{"formula": "InGaZnO4 quenched into the amorphous state at 3 K ps⁻¹", "case": "O atom (bonded to 3 Ga and 1 Zn; 3.45 Å from the defect) at an O vacancy holding one H (charge -1; as H on metal; the missing O was bonded to 2 In and 1 Ga; nearest metals Ga at 1.7 Å, In at 1.8 Å, In at 2.2 Å, Ga at 3.3 Å and Zn at 3.5 Å)", "xc": "r²SCAN", "remark": "not checked against measurements; a learned potential made the glass; it may ionize in a larger cell; metals trap two of the electrons, and in HSE06 such forms are almost never as stable as charge +1; without the cell's charged background, about 0.2 eV higher per unit of positive charge; with the core hole its sign may differ", "initial-state O 1s binding-energy shift (relative to its element's mean in the defect-free film) [eV]": 0.28, "initial-state O 1s binding-energy shift (relative to the same atom without the defect) [eV]": -0.28}